DFT results

* clean (0001) facet of Ru, reaction [C4H9S]* + Ru(acac)2(CO)2 → [C4H9S]Ru(acac)2(CO)* + CO (Ru(acac)2(CO)2 = bis(acetylacetonato)dicarbonylruthenium) at a full inhibitor layer of butanethiol (bound by BuSH → C4H9S* + ½ H2; 5.7 per nm²), less one molecule per cell,, 1.57 nm² periodic slab, gas held at 10 Pa: transition-state theory on r2SCAN+rVV10 (remark: not checked against measurements; from a constrained structure, not a true saddle; with estimated vibrations) log10(A / s⁻¹) for the reaction from the adsorbed state at 250 °C 11.4, common logarithm of the forward reaction rate coefficient (per second, from the adsorbed state) at 250 °C -32.9